Computed values

| formula | case | theory | remark | result |
|---|---|---|---|---|
| indium zinc oxide (amorphous, 1 In per 1 Zn) | In atom (bonded to 5 O at 2.07 to 2.18 Å), melt-quench model no. 3, without defects | LAK on r2SCAN geometries | such values missed their lab check, which had only other elements; a learned potential made the glass | ¹¹⁵In NMR quadrupolar coupling parameter C_Q 277 MHz |
| amorphous oxide with a metal composition of In:Ga:Zn = 4:2:3 | In atom (bonded to 5 O at 2.04 to 2.19 Å), melt-quench model no. 2, without defects | LAK on r2SCAN geometries | such values missed their lab check, which had only other elements; a learned potential made the glass | ¹¹⁵In NMR quadrupolar coupling parameter C_Q 212 MHz |
| amorphous oxide with a metal composition of In:Ga:Zn = 1:4:1 | In atom (bonded to 6 O; 2.25 Å from the defect) at an O vacancy holding one H (charge +1; as H on metal; the missing O was bonded to 1 In and 2 Ga; nearest metals Ga at 1.7 Å, Ga at 1.9 Å, In at 2.2 Å, Ga at 3.4 Å and In at 3.4 Å) | LAK on r2SCAN geometries | such values missed their lab check, which had only other elements; a learned potential made the glass; the sign means little, as η is near 1 | ¹¹⁵In NMR quadrupolar coupling parameter C_Q 171 MHz |
| amorphous In-Ga-Zn oxide (In:Ga:Zn = 3:1:2) | In atom (bonded to 5 O at 2.07 to 2.28 Å), defect-free, quenched sample 7 | r²SCAN | such values missed their lab check, which had only other elements; a learned potential made the glass | ¹¹⁵In NMR quadrupolar coupling parameter C_Q -215 MHz; electric field gradient asymmetry parameter 0.56 |
| low-density a-InGaZnO4 (ρ = 5.53 g/cm³) | In atom (bonded to 6 O; to 5 O without the defect; 3.97 Å from the defect) at an O vacancy (charge 0; the missing O was bonded to 2 In and 2 Zn; nearest metals In at 1.6 Å, In at 1.9 Å, Zn at 2.4 Å, Zn at 3.1 Å and Ga at 3.6 Å) | r²SCAN | such values missed their lab check, which had only other elements; a learned potential made the glass | ¹¹⁵In NMR quadrupolar coupling parameter C_Q 284 MHz; electric field gradient asymmetry parameter 0.50 |
| amorphous oxide with a metal composition of In:Ga:Zn = 2:1:1 | In atom (bonded to 6 O; to 5 O without the defect; 2.99 Å from the defect) at interstitial H (charge -1; as H on metal; nearest metals Ga at 1.8 Å, In at 2.1 Å, Zn at 2.6 Å, Zn at 2.7 Å and In at 3.0 Å) | LAK on r2SCAN geometries | such values missed their lab check, which had only other elements; a learned potential made the glass; usually not the lowest form at this charge | ¹¹⁵In NMR quadrupolar coupling parameter C_Q 240 MHz |
| amorphous In-Ga oxide (In:Ga = 2:1) | In atom (bonded to 6 O at 2.08 to 2.35 Å) (the lower in coupling of 2 such), defect-free, quenched sample 2 | r²SCAN | such values missed their lab check, which had only other elements; a learned potential made the glass | ¹¹⁵In NMR quadrupolar coupling parameter C_Q 196 MHz; electric field gradient asymmetry parameter 0.85 |
| amorphous oxide with a metal composition of In:Ga:Zn = 4:1:1 | In atom (bonded to 7 O; to 6 O without the defect; 2.88 Å from the defect) at interstitial H (charge -1; as a hydroxyl; nearest metals In at 2.4 Å, In at 2.5 Å, In at 2.8 Å, In at 2.9 Å and In at 2.9 Å) | HSE06 on r2SCAN geometries | such values missed their lab check, which had only other elements; a learned potential made the glass; it may ionize in a larger cell; metals trap two of the electrons, and in HSE06 such forms are almost never as stable as charge +1; includes a lasting rearrangement of the glass | ¹¹⁵In NMR quadrupolar coupling parameter C_Q 213 MHz |
| amorphous In-Ga-Zn oxide (In:Ga:Zn = 5:1:6) | In atom (bonded to 5 O; 3.80 Å from the defect) at an O vacancy holding one H (charge -1; as H on metal; the missing O was bonded to 2 In and 2 Zn; nearest metals Zn at 1.9 Å, In at 2.1 Å, In at 2.1 Å, Zn at 2.5 Å and In at 3.2 Å) | r²SCAN | such values missed their lab check, which had only other elements; a learned potential made the glass; it may ionize in a larger cell; metals trap two of the electrons, and in HSE06 such forms are almost never as stable as charge +1 | ¹¹⁵In NMR quadrupolar coupling parameter C_Q -301 MHz; electric field gradient asymmetry parameter 0.63 |
| amorphous oxide with a metal composition of In:Ga:Zn = 1:2:1 | In atom (bonded to 4 O; 3.92 Å from the defect) at interstitial H (charge -1; as a hydroxyl; nearest metals Ga at 2.4 Å, In at 2.5 Å, Ga at 3.0 Å, In at 3.3 Å and Ga at 3.3 Å) | r²SCAN | such values missed their lab check, which had only other elements; a learned potential made the glass; metals trap two of the electrons, and in HSE06 such forms are almost never as stable as charge +1; includes a lasting rearrangement of the glass | ¹¹⁵In NMR quadrupolar coupling parameter C_Q -256 MHz; electric field gradient asymmetry parameter 0.83 |
| indium gallium oxide (amorphous, 1 In per 2 Ga) | In atom (bonded to 6 O; 3.93 Å from the defect) at an O vacancy holding one H (charge +1; as H on metal; the missing O was bonded to 1 In and 2 Ga; nearest metals Ga at 1.9 Å, Ga at 2.0 Å, In at 2.3 Å, In at 3.3 Å and Ga at 3.5 Å) | r²SCAN | such values missed their lab check, which had only other elements; a learned potential made the glass; the sign means little, as η is near 1 | ¹¹⁵In NMR quadrupolar coupling parameter C_Q -165 MHz; electric field gradient asymmetry parameter 0.91 |
| indium zinc oxide (amorphous, 2 In per 1 Zn) | In atom (bonded to 4 O at 2.01 to 2.09 Å), melt-quench model no. 2, without defects | LAK on r2SCAN geometries | such values missed their lab check, which had only other elements; a learned potential made the glass | ¹¹⁵In NMR quadrupolar coupling parameter C_Q -202 MHz |
| non-crystalline In2O3 | In atom (bonded to 6 O at 2.10 to 2.26 Å), melt-quench model no. 4, without defects | r2SCAN with semicore states | such values missed their lab check, which had only other elements; a learned potential made the glass | ¹¹⁵In NMR quadrupolar coupling parameter C_Q 156 MHz |
| amorphous In-Ga-Zn oxide (In:Ga:Zn = 2:1:3) | In atom (bonded to 5 O; 3.23 Å from the defect) at an O vacancy holding one H (charge +1; as H on metal; the missing O was bonded to 2 In and 2 Zn; nearest metals In at 1.9 Å, Zn at 1.9 Å, In at 2.4 Å, Zn at 2.4 Å and Zn at 3.7 Å) | LAK on r2SCAN geometries | such values missed their lab check, which had only other elements; a learned potential made the glass | ¹¹⁵In NMR quadrupolar coupling parameter C_Q -259 MHz |
| indium zinc oxide (amorphous, 1 In per 3 Zn) | In atom (bonded to 6 O; 3.45 Å from the defect) at an O vacancy holding two H (charge 0; as two H on metals; the missing O was bonded to 1 In and 3 Zn; nearest metals Zn at 2.1 Å, Zn at 2.1 Å, Zn at 2.3 Å, In at 2.3 Å and Zn at 3.2 Å) | LAK on r2SCAN geometries | such values missed their lab check, which had only other elements; a learned potential made the glass | ¹¹⁵In NMR quadrupolar coupling parameter C_Q -138 MHz |
| amorphous In-Ga-Zn oxide (In:Ga:Zn = 1:3:2) | In atom (bonded to 6 O at 2.07 to 2.41 Å), defect-free, quenched sample 2 | HSE06 on r2SCAN geometries | such values missed their lab check, which had only other elements; a learned potential made the glass | ¹¹⁵In NMR quadrupolar coupling parameter C_Q -250 MHz |
| amorphous oxide with a metal composition of In:Ga:Zn = 10:1:1 | In atom (bonded to 6 O; 3.72 Å from the defect) at interstitial H (charge +1; as a hydroxyl; nearest metals In at 2.6 Å, In at 2.6 Å, Ga at 2.7 Å, In at 3.1 Å and Zn at 3.2 Å) | HSE06 on r2SCAN geometries | such values missed their lab check, which had only other elements; a learned potential made the glass | ¹¹⁵In NMR quadrupolar coupling parameter C_Q -136 MHz |
| indium gallium oxide (amorphous, 3 In per 1 Ga) | In atom (bonded to 5 O; to 6 O without the defect; 2.49 Å from the defect) at an O vacancy holding one H (charge -1; as H on metal; the missing O was bonded to 3 In and 1 Ga; nearest metals Ga at 1.6 Å, In at 2.3 Å, In at 2.6 Å, In at 3.0 Å and In at 3.6 Å) | LAK on r2SCAN geometries | such values missed their lab check, which had only other elements; a learned potential made the glass; it may ionize in a larger cell; metals trap two of the electrons, and in HSE06 such forms are almost never as stable as charge +1 | ¹¹⁵In NMR quadrupolar coupling parameter C_Q 275 MHz |
| indium gallium oxide (amorphous, 1 In per 1 Ga) | In atom (bonded to 6 O at 2.10 to 2.26 Å), melt-quench model no. 1, without defects | r2SCAN with semicore states | such values missed their lab check, which had only other elements; a learned potential made the glass | ¹¹⁵In NMR quadrupolar coupling parameter C_Q 243 MHz |
| amorphous In-Ga-Zn oxide (In:Ga:Zn = 3:2:1) | In atom (bonded to 5 O; 3.77 Å from the defect) at an O vacancy holding one H (charge +1; as H on metal; the missing O was bonded to 3 In and 1 Ga; nearest metals Ga at 2.1 Å, In at 2.2 Å, In at 2.3 Å, In at 2.6 Å and Zn at 3.6 Å) | LAK on r2SCAN geometries | such values missed their lab check, which had only other elements; a learned potential made the glass | ¹¹⁵In NMR quadrupolar coupling parameter C_Q -221 MHz |
| amorphous In-Ga-Zn oxide (In:Ga:Zn = 2:1:2) | In atom (bonded to 5 O; 3.50 Å from the defect) at an O vacancy holding one H (charge -1; as H on metal; the missing O was bonded to 2 In, 1 Ga and 1 Zn; nearest metals Zn at 1.9 Å, In at 2.0 Å, In at 2.5 Å, Ga at 2.6 Å and Zn at 3.2 Å) | HSE06 on r2SCAN geometries | such values missed their lab check, which had only other elements; a learned potential made the glass; metals trap two of the electrons, and in HSE06 such forms are almost never as stable as charge +1 | ¹¹⁵In NMR quadrupolar coupling parameter C_Q 276 MHz |
| amorphous In-Ga-Zn oxide (In:Ga:Zn = 2:2:1) | In atom (bonded to 6 O at 2.13 to 2.59 Å), defect-free, quenched sample 8 | LAK on r2SCAN geometries | such values missed their lab check, which had only other elements; a learned potential made the glass | ¹¹⁵In NMR quadrupolar coupling parameter C_Q 167 MHz |
| amorphous oxide with a metal composition of In:Ga:Zn = 3:1:1 | In atom (bonded to 5 O; 3.07 Å from the defect) at interstitial H (charge +1; as a hydroxyl; nearest metals In at 2.4 Å, In at 2.5 Å, In at 2.6 Å, Ga at 3.1 Å and In at 3.1 Å) | r²SCAN | such values missed their lab check, which had only other elements; a learned potential made the glass | ¹¹⁵In NMR quadrupolar coupling parameter C_Q -212 MHz; electric field gradient asymmetry parameter 0.62 |
| amorphous In-Ga-Zn oxide (In:Ga:Zn = 1:1:2) | In atom (bonded to 4 O and 1 H; to 4 O without the defect; 1.93 Å from the defect) at interstitial H (charge -1; as H on metal; nearest metals Zn at 1.8 Å, In at 1.9 Å, Zn at 2.9 Å, Ga at 3.0 Å and Zn at 3.2 Å) | r²SCAN | such values missed their lab check, which had only other elements; a learned potential made the glass; usually not the lowest form at this charge | ¹¹⁵In NMR quadrupolar coupling parameter C_Q 136 MHz; electric field gradient asymmetry parameter 0.26 |
| amorphous oxide with a metal composition of In:Ga:Zn = 5:1:3 | In atom (bonded to 6 O; to 5 O without the defect; 3.03 Å from the defect) at interstitial H (charge -1; as a hydroxyl; nearest metals In at 2.4 Å, In at 2.6 Å, In at 2.6 Å, Ga at 2.7 Å and In at 3.0 Å) | r²SCAN | such values missed their lab check, which had only other elements; a learned potential made the glass; the structure isn't a minimum in HSE06; it may ionize in a larger cell; metals trap two of the electrons, and in HSE06 such forms are almost never as stable as charge +1 | ¹¹⁵In NMR quadrupolar coupling parameter C_Q 348 MHz; electric field gradient asymmetry parameter 0.43 |
| amorphous In-Zn oxide (In:Zn = 1:5) | In atom (bonded to 6 O; 2.54 Å from the defect) at interstitial H (charge -1; as H on metal; nearest metals Zn at 1.7 Å, Zn at 1.9 Å, In at 2.5 Å, Zn at 2.6 Å and Zn at 2.7 Å) | r²SCAN | such values missed their lab check, which had only other elements; a learned potential made the glass; usually not the lowest form at this charge | ¹¹⁵In NMR quadrupolar coupling parameter C_Q 118 MHz; electric field gradient asymmetry parameter 0.83 |